| compound | symmetry | case | theory | remark | result |
|---|---|---|---|---|---|
| Zr₃Co₂Cu₃ | P6̄2m, no. 189 | - | EAM (force field) | doubtful: it relaxed to a cell whose proportions differ from the given one's by over 8% | bulk modulus 136 GPa |
| Cd₂SiGeO₆ | R3, no. 146 | - | AM05 | doubtful | hole mass (harmonic mean over directions) 2.277 m_e |
| Pd₁₂GaSb₃ | P4/mmm, no. 123 | - | r2SCAN+rVV10 | - | density of states within about 0.4 eV of the Fermi level 0.448 states/eV per atom |
| Ca6Pd5Ag | Cmmm | (010) surface, 7.4 Å film | PBEsol | - | computed band gap 0.0 eV |
| MAX-phase V₂GaC | - | Al substituting for Ga, 1 out of 8 | HSE06 | - | substitution energy 0.0 eV |
| Ba₂CaAl₂P₄ | P1̄, no. 2 | Lu substituting for Ca, 1 out of 4 | HSE06 | - | computed widest gap near the Fermi level 0.771 eV; computed gap between filled and empty levels 0.000 eV |
| Pt₂Pd₅ | C2/m, no. 12 | neutral vacant Pt site, 28-atom simulation cell, Pd-rich chemical potentials | rev-vdW-DF2 | doubtful: it includes the strain energy of another functional's geometry | formation energy 1.3 eV |
| MoRh2 | Pnma | (001) surface, 8.2 Å film | PBEsol | - | work function 4.3 eV |
| Ge₃Te₄ | R3̄m, no. 166 | Co substituting for Ge (site 1 of 2), 1 out of 12 | r2SCAN+rVV10 | doubtful | substitution energy -0.6 eV |
| PdCrO₄ (100) surface | Cmmm, no. 65 | 9.4 Å thin film | AM05 | - | density of states within about 0.2 eV of the Fermi level 0.498 states/eV per atom; spin polarisation near the Fermi level 49.80 %; largest spin moment on one atom 1.548 μB |
| Mg₂Pb₂SnS₅ | R3m, no. 160 | - | HISS | - | computed smallest direct gap 1.455 eV |
| m-zirconium dioxide | - | - | PBEsol | - | shortest distance between two atoms 2.052 Å |